Computed values

## OH-terminated amorphous HfO₂ (6.7 OH nm⁻²), HfCl4 adsorbed on a full inhibitor layer of CF3C2H4SH (bound by CF3C2H4SH + OH* → C3H4SF3* + H2O; 3.3 per nm²), less one molecule per cell,, 1.19 nm² of surface per supercell
rev-vdW-DF2//r²SCAN+rVV10 results
remark: not checked against measurements; one patch of a glass that a learned potential made
molecular adsorption energy (negative if bound): -1.28 eV

## TiN(111) with 1 ML of O in the next N positions and H on 1/3 of the O, holding the O-MoOF₃* left by O-H* + MoOF₄ → O-MoOF₃* + HF, reaction MoOF3* + H2 → MoHF3(OH)*, A = 0.93 nm², P = 10 Pa
transition-state theory on optB88-vdW//r²SCAN+rVV10 results
remark: not checked against measurements; with estimated vibrations
log10 of the first-order rate constant for reaction of the adsorbed species, in s⁻¹, at 250 °C: -7.0